First-principles data

RPBE//rev-vdW-DF2 gives the decomposition of surface-bound SiH3SiH to surface-bound SiH3 and SiH on silicon-terminated C54-TiSi2(111) (remark: the saddle has no imaginary mode on a rigid slab) an energy barrier for the surface reaction from the adsorbed initial state of 0.53 eV.